At the hybrid DFT (HSE06) level, C-for-O substitution in the TiN(001)/a-ZrO₂/TiN(001) stack (excess O: 5.2 nm⁻²) (at interface 1, 1.0 Å away from the last atomic plane of the electrode, bonded to 1×Ti and 2×Zr, 8.6×10¹³ cm⁻²) (remark: one site in one model; the defect moves or rebonds away from this site; includes another atom's leaving its site) shows a number of Bader electrons that the electrode gains from the defect of 0.21 and a Bader charge of the C atom of -0.60 e. At the DFT (r2SCAN) level, H_O in the TiN(001)/a-HfO₂/TiN(001) stack (at interface 1, 1.8 Å away from the last atomic plane of the electrode, bonded to 2×Hf and 1×Ti, 8.6×10¹³ cm⁻²) (remark: one site in one model) shows a number of Bader electrons that the electrode gains from the defect of 0.49, a length of the H atom's shortest bond, to Ti of 1.920 Å and a Bader charge of the H atom of -0.64 e.